Simulation summary

Compound, Case, Theory, Remark, "C 1s BE shift from gas-phase CpHf(NMe2)3 (reference atom: C bonded to H, 2 C and Hf) [eV]"
hydroxylated (-111) face of monoclinic-phase HfO2 bearing 2.3 terminal and 2.3 bridging OH groups per square nanometer, "C atom (in C5H5Hf; bonded to H, 2 C and Hf; one of 5 alike) of the adsorbed product of the step O-H* + (O)2Hf(C5H5)(NMe2)* → (O)3Hf(C5H5)* + HNMe2 (earlier: HfCp(NMe2)3 binds at O-H and loses NMe2 as HNMe2, then the grafted group loses NMe2 as HNMe2 to another O-H), adsorbed at a surface density of 0.76 × 10¹⁴ per cm²", HSE06 ΔSCF on r2SCAN+rVV10 geometries, not checked against measurements; the product may have lower forms, 0.20